ordered Ta₀.₂₅Nb₀.₇₅Sb (space group No. 8), Mo atom occupying a Nb lattice site (site 2 of 4), site fraction 1/12 by r2SCAN meta-GGA (remark: doubtful: it includes the strain energy of another functional's geometry) → substitution energy 1.03 eV
Ga₂AlN₂P (space group No. 8), As atom occupying a P lattice site (site 1 of 2), site fraction 1/6 by SCAN (remark: doubtful: it includes the strain energy of another functional's geometry) → substitution energy 0.74 eV
InCo₃BiS₂ (space group No. 166), Ge atom occupying a Bi lattice site, site fraction 1/4 by DFT (PBEsol) → substitution energy -0.49 eV
ordered Cd₀.₅Hg₀.₅Br₂ (space group No. 115), Se atom occupying a Br lattice site (next to 2 Hg), (001)-oriented, in-plane biaxial strain of +0.75%, 1 of 16 sites doped by PBE+D3(BJ) → substitution energy 1.75 eV
B₃N₂As (space group No. 8), Be atom occupying a B lattice site (3-fold site), site fraction 1/18 by DFT (PBEsol) (remark: doubtful: it includes the strain energy of another functional's geometry) → substitution energy 0.58 eV
Pb₃Hf₃N₈ (space group No. 44), S atom occupying a N lattice site (site 4 of 4), site fraction 1/16 by r2SCAN meta-GGA (remark: doubtful: it includes the strain energy of another functional's geometry) → substitution energy -0.73 eV
ordered WS₁.₅Se₀.₅ (space group No. 156), P atom occupying a S lattice site (site 3 of 3), site fraction 1/12 by PET-MAD-S 1.6+D3(BJ) (machine-learned potential) → substitution energy 1.48 eV
potassium tetraselenoantimonate (space group No. 161), P atom occupying a Se lattice site (4-fold site), site fraction 1/16 by PET-OMat-S+D3(BJ) (machine-learned potential) → substitution energy 2.36 eV
InGa₂As₂Sb (space group No. 8), Si atom occupying a Ga lattice site, at a (001) biaxial strain of -1% (ordered structure's axes), site fraction 1/10 by r2SCAN meta-GGA (remark: doubtful) → substitution energy 1.28 eV
Sb₂SSeI₂ (space group No. 11), Pb atom occupying a Sb lattice site (3-fold site), site fraction 1/8 by r2SCAN+rVV10 (remark: doubtful: it includes the strain energy of another functional's geometry) → substitution energy 0.05 eV
yttrium vanadate (space group No. 141), Ti atom occupying a vanadium lattice site, site fraction 1/6 by DFT-LDA (remark: doubtful: it includes the strain energy of another functional's geometry) → substitution energy 1.42 eV
ordered GaSe₀.₅S₀.₅ (space group No. 187), Sb atom occupying a Se lattice site, site fraction 1/8 by PBE+D3(BJ) → substitution energy 2.14 eV
zincblende magnesium selenide, Au atom occupying a Mg lattice site, site fraction 1/27 by PBEsol+D3 (remark: doubtful: it includes the strain energy of another functional's geometry) → substitution energy 3.78 eV
GaNO₄ (space group No. 82), Cd atom occupying a Ga lattice site, site fraction 1/4 by PBE+D3(BJ) (remark: doubtful: it includes the strain energy of another functional's geometry) → substitution energy 2.80 eV
CaF2 (space group Fm-3m), S substituting for F, 1 in 16 by DFT (PBEsol) → substitution energy 7.44 eV
zinc-blende CdTe (space group F-43m), Sb substituting for Te, 1 in 16 by DFT-LDA → substitution energy 1.39 eV
Ga₃N₂P (space group No. 156), Si atom occupying a Ga lattice site (site 3 of 6), site fraction 1/18 by DFT (PBEsol) → substitution energy -0.16 eV
GaAl₃B₂N₆ (space group No. 8), Zn atom occupying an Al lattice site (site 3 of 3), site fraction 1/9 by DFT (PBEsol) → substitution energy 4.23 eV
low-temperature Mn₄Al₁₁, Zn atom occupying an Al lattice site (site 3 of 6), site fraction 1/22 by RPBE (remark: doubtful: it includes the strain energy of another functional's geometry) → substitution energy 0.58 eV
cuprite (dicopper oxide), Zn atom occupying a Cu lattice site, site fraction 1/32 by DFT (PBEsol) → substitution energy 0.21 eV
Pd₃Ni₄Ge₄Si (space group No. 42), In atom occupying a Pd lattice site (site 1 of 2), site fraction 1/6 by DFT (PBEsol) → substitution energy 1.34 eV
Ge₂SbGaTe₄Se (space group No. 156), Si atom occupying a Sb lattice site, site fraction 1/4 by MACE-MPA-0 (machine-learned potential) (remark: doubtful: it includes the strain energy of another functional's geometry) → substitution energy 0.63 eV
Cu₃Pt (space group No. 221), Ag atom occupying a Cu lattice site, site fraction 1/24 by vdW-DF (remark: doubtful: it includes the strain energy of another functional's geometry) → substitution energy 0.58 eV
Th3In5 (space group Cmcm), Hg substituting for In (site 2 of 3), 1 in 20 by DFT (PBEsol) → substitution energy 0.02 eV